DFT results

WC run on Hf3Si in I4/mmm finished: electronic DOS in a window of about ±0.2 eV centered on the Fermi energy = 0.750 states/eV per atom, mean carrier speed at the Fermi energy = 3.524 10⁵ m/s
hybrid DFT (HSE06) run on Ru4GeSi3 in P4/mmm, (110) surface, 10.4 Å film finished: electronic DOS in a window of about ±0.2 eV centered on the Fermi energy = 0.274 states/eV per atom
DFT (r2SCAN) run on AgCu in P4/mmm, (110) face, 4.1-Å-thick slab (remark: doubtful) finished: electronic DOS in a window of about ±0.2 eV centered on the Fermi energy = 0.250 states/eV per atom
BEEF-vdW run on Pt5Al in C2/m, (100) surface, 5.7 Å film finished: electronic DOS in a window of about ±0.2 eV centered on the Fermi energy = 0.807 states/eV per atom
DFT (PBEsol) run on Pd4Au4Bi, slab model of the (100) surface, roughly 9 angstroms thick, using the ordered phase's crystallographic axes, outermost gold atoms replaced by copper finished: electronic DOS in a window of about ±0.2 eV centered on the Fermi energy = 0.530 states/eV per atom
DFT (LDA) run on VO, slab model of the (11-20) surface, approx. thickness 9 Å, Se instead of the outermost O finished: electronic DOS in a window of about ±0.2 eV centered on the Fermi energy = 0.796 states/eV per atom, highest spin magnetic moment among all atomic sites = 0.000 μ_B
HISS run on TaCo3 in I4/mmm, (100) face, 7.2-Å-thick slab finished: electronic DOS in a window of about ±0.2 eV centered on the Fermi energy = 0.209 states/eV per atom, spin polarization around the Fermi energy = -6.21 %, highest spin magnetic moment among all atomic sites = 1.900 μ_B
DFT (r2SCAN) run on BaCaPt in P4/nmm, (100) surface, 11.8 Å film finished: electronic DOS in a window of about ±0.2 eV centered on the Fermi energy = 0.543 states/eV per atom
hybrid DFT (HSE06) run on PdCu4 in C2/m, (010) face, 3.7-Å-thick slab finished: electronic DOS in a window of about ±0.2 eV centered on the Fermi energy = 0.249 states/eV per atom
DFT (PBEsol) run on L21 MnPd2Sn, (110) face, 4.5-Å-thick slab finished: electronic DOS in a window of about ±0.2 eV centered on the Fermi energy = 0.594 states/eV per atom, spin polarization around the Fermi energy = -11.65 %, highest spin magnetic moment among all atomic sites = 4.107 μ_B
DFT (r2SCAN) run on SrLaCu2Sb2 in P-3m1, (11-20) face, 8.8-Å-thick slab finished: electronic DOS in a window of about ±0.2 eV centered on the Fermi energy = 0.301 states/eV per atom
DFT (PBEsol) run on IrIn in C2/m, (010) face, 8.9-Å-thick slab finished: electronic DOS in a window of about ±0.2 eV centered on the Fermi energy = 0.749 states/eV per atom
r²SCAN+rVV10 run on PtNiZn3 in C2/c, (001) surface, 6.4 Å film finished: electronic DOS in a window of about ±0.2 eV centered on the Fermi energy = 0.459 states/eV per atom
DFT (LDA) run on Ti3Sb in I4/mcm, (101) face, 9.3-Å-thick slab finished: electronic DOS in a window of about ±0.2 eV centered on the Fermi energy = 1.173 states/eV per atom
hybrid DFT (HSE06) run on Sc4ZrN4 in I4/m, (101) surface, 11.4 Å film finished: electronic DOS in a window of about ±0.2 eV centered on the Fermi energy = 0.258 states/eV per atom
DFT (PBEsol) run on Ta2Ti3C5 in Immm, (010) face, 4.4-Å-thick slab finished: electronic DOS in a window of about ±0.2 eV centered on the Fermi energy = 0.422 states/eV per atom
vdW-DF-C09 run on V4MoPt5 in P4/mmm, (110) face, 5.7-Å-thick slab finished: electronic DOS in a window of about ±0.2 eV centered on the Fermi energy = 1.150 states/eV per atom
DFT (PBEsol) run on Pd5Se4 in P21/c, (010) surface, 9.2 Å film finished: electronic DOS in a window of about ±0.2 eV centered on the Fermi energy = 0.583 states/eV per atom
DFT (PBEsol) run on Nb4Rh in R-3m finished: electronic DOS in a window of about ±0.2 eV centered on the Fermi energy = 0.838 states/eV per atom, GH = 73.56 GPa, E_VRH = 197.3 GPa, second-order elastic constant C11 = 297.4 GPa, second-order elastic constant C12 = 157.2 GPa, second-order elastic constant C13 = 162.2 GPa
GAM run on Nb10C7 in C2/m, (010) surface, 15.5 Å film finished: electronic DOS in a window of about ±0.2 eV centered on the Fermi energy = 0.586 states/eV per atom
vdW-DF3-opt2 run on TiPd7 in I4/mmm finished: electronic DOS in a window of about ±0.2 eV centered on the Fermi energy = 0.891 states/eV per atom
DFT (r2SCAN) run on TiWN in I41md, (110) surface, 8.9 Å film finished: electronic DOS in a window of about ±0.2 eV centered on the Fermi energy = 0.710 states/eV per atom
MS-PBEl run on Mg2ZnSi in Amm2, (010) face, 5.8-Å-thick slab finished: electronic DOS in a window of about ±0.2 eV centered on the Fermi energy = 0.430 states/eV per atom
DFT (r2SCAN) run on MnBSi in P21/m, (010) face, 5.7-Å-thick slab (remark: doubtful) finished: electronic DOS in a window of about ±0.2 eV centered on the Fermi energy = 0.290 states/eV per atom, spin polarization around the Fermi energy = -14.46 %, highest spin magnetic moment among all atomic sites = 2.901 μ_B
DFT (PBEsol) run on Sc3RuAl3Sn2 in P-62m, (10-10) face, 6.0-Å-thick slab finished: electronic DOS in a window of about ±0.2 eV centered on the Fermi energy = 0.787 states/eV per atom
DFT (LDA) run on ZrSnS2Te2 in Pm, free-standing 2D crystal, N = 2 layers finished: electronic DOS in a window of about ±0.2 eV centered on the Fermi energy = 0.259 states/eV per atom
DFT (r2SCAN) run on Rh2Pt5 in C2/m, (001) face, 12.2-Å-thick slab finished: electronic DOS in a window of about ±0.2 eV centered on the Fermi energy = 1.770 states/eV per atom
SCAN+rVV10 run on ordered InAs0.6Sb0.4 in C2/m finished: electronic DOS in a window of about ±0.2 eV centered on the Fermi energy = 0.533 states/eV per atom
DFT (r2SCAN) run on Y3C, (11-20) film, about 7 Å thick finished: electronic DOS in a window of about ±0.2 eV centered on the Fermi energy = 0.807 states/eV per atom
r²SCAN+SOC run on WTi3C4 in I4/mmm finished: electronic DOS in a window of about ±0.2 eV centered on the Fermi energy = 0.278 states/eV per atom
hybrid DFT (HSE06) run on Y4Ru2Ag in R-3m, (10-11) face, 8.2-Å-thick slab finished: electronic DOS in a window of about ±0.2 eV centered on the Fermi energy = 0.568 states/eV per atom
HISS run on TiRh8, slab model of the (110) surface, roughly 11 Å in thickness, a {100} face of the cubic parent, outermost rhodium substituted with platinum finished: electronic DOS in a window of about ±0.2 eV centered on the Fermi energy = 0.562 states/eV per atom